the reaction cyclo[C(CH2)CHCHCHCH]* → cyclo[C(CH)CHCHCHCH]* + H* on Ir(100) | rev-vdW-DF2 (remark: not checked against measurements) | ΔE of reaction with adsorbates at infinite separation: 0.10 eV
rhombohedral indium monoselenide, Pd_i defect | G0W0@r2SCAN + r2SCAN+rVV10 relaxation energies (remark: a lower state may be missing; less sure for a partly filled d or f shell; not converged with the cell's size; not checked against measurements) | (0/+1) level relative to the valence band maximum: 0.24 eV
In-Ga-Zn oxide (amorphous, 1:4:1 metal atomic ratio), O atom (bonded to 2 In and 2 Ga; to 2 In and 1 Ga without the defect; 3.46 Å from the defect) at an O vacancy holding two H (charge +2; as one H on metal and a hydroxyl; the missing O was bonded to 2 Ga and 1 Zn; nearest metals Ga at 1.8 Å, Ga at 1.9 Å, Zn at 2.6 Å, Ga at 2.9 Å and Ga at 3.7 Å) | HSE06 on r2SCAN geometries (remark: such values missed their lab check; a learned potential made the glass) | ¹⁷O quadrupolar coupling constant C_Q: -2.08 MHz
thermal AB-cycle ALD of NiSi (A = Ni(CH2CHCH2)2, B = Si2H6) on Ni/Si-terminated NiSi(111), doses: 10 Pa for 2 s then 100 Pa for 10 s, with 5 s purges | a mean-field microkinetic model on RPBE//rev-vdW-DF2 (worse than guessing on published processes) (remark: this model missed its lab check; growth from the precursor alone may be false; the model has no sink for the precursor's carbon, so any that stays limits growth; no growth of NiSi, with solid C favoured; that may be false, as this functional puts deposition too far uphill) | net Ni growth per cycle at 300 °C: 0.019 atoms/nm² | net Si growth per cycle at 300 °C: 0.038 atoms/nm²
cubic BN (F-43m) with S/(S+N) = 3.12% (2.7×10²¹ cm⁻³), periodic array of neutral dopants, at the undoped r2SCAN lattice, no spin-orbit coupling | HSE06 on r2SCAN geometries (remark: not checked against measurements) | E(lowest split CBM level, doped) − E_CBM(undoped): -0.408 eV | fraction of conduction-band-edge spectral weight in the lowest of the split levels: 33 % | ΔE of the second-lowest split CBM level (doped minus undoped): -0.303 eV | Bloch spectral weight of the next-to-lowest level of the split CB edge: 66 %
the aqueous cleavage of the Si-Ge bond of SiH2(GeH3)-GeH3 (a cluster model of SiGe) by HF2⁻, 6 further explicit waters, etchant at 1 mol/L, associative path | ωB97M-V/C-PCM//B3LYP-D4 (remark: this method missed its lab check; no saddle was found, so a constrained structure stands in for it) | G(TS2) − G(separated reactants) for the Si–Ge bond-breaking step at 25 °C: 92.0 kJ mol⁻¹ | free energy of the third transition state (Si–F bond forming, hydrogen transfer) with respect to the isolated reactants at 25 °C: 87.1 kJ mol⁻¹
antipolar orthorhombic (Pbca) ZrO2 with Ca on 3.12% of the cation sites, compensating vacancies on 1.56% of the O sites and uncompensated vacancies on 3.12% of the O sites, stress-free, one quasi-random Zr31CaO61 cell | LDA (remark: not checked against measurements) | total energy relative to the ferroelectric orthorhombic phase (Pca21): -11.5 meV per formula unit
La2Si2O7 glass, reaction Si-O + CH3OH → Si-OCH3 + H-O of one molecule with one Si-O bond, at one 1.62 Å bond picked for a low transition state, with the attacked Si bonded to 4 O, and the leaving O to 1 Si and 2 La at angles of 85° and 125° to the bond | r2SCAN+rVV10 (remark: barely checked against measurements; a learned potential made the glass; other bonds change too; probably about 0.2 eV too low, to judge by coupled cluster on molecules; the search is unsure in glasses with a metal) | ΔE‡ (relative to the separated gas molecule and glass): -0.08 eV
amorphous In-Ga-Zn oxide (In:Ga:Zn = 5:1:6), O atom (bonded to 4 Zn; 2.39 Å from the defect) at an O vacancy with one H 3.3 Å away (charge -1; as H on metal; the missing O was bonded to 2 In and 2 Zn; the metals nearest to the vacant site are In at 1.6 Å, Zn at 1.8 Å, Zn at 2.0 Å, Zn at 2.3 Å and Zn at 3.6 Å) | LAK on r2SCAN geometries (remark: such values missed their lab check; a learned potential made the glass; it may ionize in a larger cell; metals trap two of the electrons, and in HSE06 such forms are almost never as stable as charge +1) | ¹⁷O quadrupolar coupling constant C_Q: 1.41 MHz
4H-silicon carbide (P63mc, hexagonal), Be_Si-Cl_C pair, 4H polytype, charge 0, spin 1/2, on the hexagonal site of C and the quasi-cubic site of Si, about C1 symmetry, nucleus: Si with 3 C at 1.83 Å, 1 Cl at 2.50 Å and 3 Si at 2.63 to 2.65 Å, with the most spin | HSE (remark: the isotropic part lacks core polarization) | isotropic hyperfine interaction with the ²⁹Si nucleus: -105 MHz | ²⁹Si anisotropic HFCC A_aniso (A∥ = A_iso + 2A_aniso): -45.9 MHz
amorphous SiO2 with an amorphous ZrO2 overlayer, Zr atom (bonded to 7 O at 2.01 to 2.60 Å; 3.0 Å from the defect's centre; 0.8 Å into the amorphous ZrO2 from the interface) at an O vacancy (charge 0; 2.8 Å into the amorphous ZrO2 from the interface) in a stack | HSE (remark: one small model of the interface; includes a wider rearrangement of the stack; atoms move off their sites) | Zr IAO charge (ground state): 1.28 e
surface reaction SiH3Cl_ad → SiH3_ad + Cl_ad on Si-terminated NiSi2(111) in the presence of 15.6 coadsorbed Ni per nm², 1.15 nm² cell | r2SCAN+rVV10//rev-vdW-DF2 (remark: not checked against measurements) | ΔE of reaction with adsorbates at infinite separation: -0.24 eV